First-principles data

[HSE06+D3] BiSeCl in Pmmn: calculated band gap = 1.65 eV
[HSE06] MgHgS2 in P-4m2, #115, uniaxially strained by -3% along [100], zero transverse strain: calculated band gap = 1.98 eV
[PBEsol] V4Nb in R-3m, #166, pressure: 12 GPa: calculated band gap = 0.00 eV
[r2SCAN+D3(BJ)] CsAuHgTe2 in Cmme: calculated band gap = 1.11 eV
[HSE06] Zn2SiO4 in I-42m, #121, +1% axial strain in the [001] direction: calculated band gap = 4.59 eV; vs experiment: unstrained Zn2SiO4 (willemite, R-3): band gap 5.4 eV
[r2SCAN0] NaAlPH in P63mc, #186, pressure: 5 GPa: calculated band gap = 3.88 eV
[AM05] CuIn2PS2 in I-4m2, #119: calculated band gap = 0.00 eV
[B1WC] CdHg3Se4 in P-43m, #215 (remark: doubtful: the run may have ended in a false, metastable or unconverged electronic or spin state): calculated band gap = 0.44 eV
[HSE06] B1 NaF, biaxial ε_∥ = +1.5%, (111) plane: calculated band gap = 8.48 eV; vs experiment: unstrained NaF (Fm-3m): band gap 11.5 eV
[PBEsol] MgCdZn2S4 in P-42m, #111, biaxial ε_∥ = +1%, (001) plane: calculated band gap = 1.94 eV
[HSE06] Sr2BN2H in R-3m, #166, keeping the Ba2BN2H lattice: calculated band gap = 3.44 eV
[HSE06] Li2InGaTe4 in I-42m, #121: calculated band gap = 1.60 eV